First-principles data

antiperovskite Ca₃OSn (Pm-3m, no. 221) | MACE-MPA-0 (machine-learned potential) | min. optical phonon freq. at Γ (imag. as negative) 111.2 1/cm
Ag₂F₆RbRh (R-3, no. 148), +1.6% biaxial strain parallel to (11-20), zero out-of-plane strain | rVV10 | computed lowest direct band-gap energy E_dir 1.407 eV
Hf2MoPd (Fm-3m) | SCAN | volume per atom 17.5 A^3/atom
K₂S₃SeSnTh (Pm, no. 6) | PBEsol | ε(0) 25.7